DFT results

[DFT (PBEsol)] Ge₅Si₉ (No. 160), P_{Ge} defect (site 1 of 5), 1 out of 15: energy of substitution = 0.3 eV
[r2SCAN meta-GGA] gamma-Ge3N4 (Fd-3m), V substituting for Ge (4-fold site), 1 in 12: cell spin magnetic moment = 1 Bohr magnetons, maximum spin magnetic moment on a single atom = 0.982 Bohr magnetons